hexagonal C2 In1 Si1 Ti4 (P$\bar{6}$m2, No. 187), (11$\bar{2}$0) surface, 6.1 Å film; SevenNet-0 (machine-learned potential); E$_{surf}$: 1.90 J/m²
Cu2SnS3 (Fdd2), (010) surface, 17.1 Å film; r2SCAN+SOC (remark: doubtful: it includes the strain energy of another functional's geometry); E$_{surf}$: 0.50 J/m²